orthorhombic Sr3Pt3Ga8 (space group Immm) by r²SCAN -> imaginary part of the dielectric constant due to interband transitions at 0.5 eV 41, imaginary part of the dielectric constant due to interband transitions at 0.75 eV 39, imaginary part of the dielectric constant due to interband transitions at 1 eV 36, imaginary part of the dielectric constant due to interband transitions at 1.25 eV 29, imaginary part of the dielectric constant due to interband transitions at 1.5 eV 26, imaginary part of the dielectric constant due to interband transitions at 2 eV 23
tetragonal Ra2Cu2AmNbO8 (space group P4/mmm) by r2SCAN+U -> shortest Nb–O distance 1.96 Å, shortest Cu–O distance 2.00 Å, shortest Am–O distance 2.47 Å, shortest Ra–O distance 2.85 Å
tetragonal HfTi2Bi (space group P4/mmm) by r²SCAN (remark: With all its spins parallel, the crystal lies 64 meV per spin above this order in r2SCAN, which is far less than in the model. So its spins don't follow the model, and none of these values can be relied on) -> Weiss temperature -835 K
tetragonal Sc2FeAl8 (space group P4/mmm) by r²SCAN -> Sc 3d orbital occupancy per atom 2.2, scandium 3d band centre (filled states only, Fermi level at zero) -2.10 eV, Fe 3d orbital occupancy per atom 7.1, iron 3d band centre (filled states only, Fermi level at zero) -2.01 eV, Al 3p orbital occupancy per atom 2.2, aluminum 3p band centre (filled states only, Fermi level at zero) -3.56 eV
KLi2BN2 (space group I4/mmm) by r2SCAN shifted to the HSE06 gap -> ordinary index n_o at 589 nm (E ⊥ c) 1.79, refractive index n_c at 589 nm 2.07
tetragonal VCr8 (space group I4/mmm) by r²SCAN -> calculated energy gap 0.00 eV
orthorhombic Hf8NiIr3 (space group C222) by r²SCAN -> mean Bader effective charge Q_B of Hf 1.13 e, mean Bader effective charge Q_B of Ni -1.61 e, mean Bader effective charge Q_B of Ir -2.48 e
triclinic GdMoO4Br (space group P-1) by r²SCAN -> average QTAIM atomic volume of Gd 14.9 Å^3, average QTAIM atomic volume of Mo 10.8 Å^3, average QTAIM atomic volume of O 16.1 Å^3, average QTAIM atomic volume of Br 36.0 Å^3